First-principles data

According to DFT-PBE, Sn3Se2Te [#139] has a formation energy of -0.36 eV per atom.